Calculated properties

formula; symmetry; experimental value; functional; heat of formation [eV per atom]
Co3La5Te4; R-3m; -; DFT-r2SCAN; -1.20
SbBr3; R3c; SbBr3 (phase not stated): formation enthalpy = -62 kcal/mol (298 K); DFT-r2SCAN; -0.67
PdScAs; P-62m; -; DFT-r2SCAN; -1.20
AlNbTi2; I4/mmm; -; DFT-r2SCAN; -0.24
Mn2KO4; P21; -; r²SCAN+U; -1.73
Rh3Mn4Te4; P-43m; -; DFT-r2SCAN; -0.44
CuSrBaO3; Imm2; -; DFT-r2SCAN; -2.23
Rb3Sb7; R3m; -; r²SCAN+rVV10; -0.31
Li2KAs; Pmmn; -; DFT-PBE; -0.60
hexagonal antiperovskite BiBa3N; -; -; DFT-r2SCAN; -1.04
Be2InF7; C2/m; -; DFT-r2SCAN; -3.18
Au2V2F15; P-1; -; r²SCAN+U; -2.15